Simulation summary

Compound	Symmetry	Method	Shear modulus [GPa]	Young's modulus [GPa]	Poisson ratio	Density [g/cm³]	Hydrostatic bulk modulus [GPa]	Universal anisotropy index
Sr2YSe3	P-3m1	r2SCAN+rVV10	37.4	92.4	0.24	5.02	58.6	1.2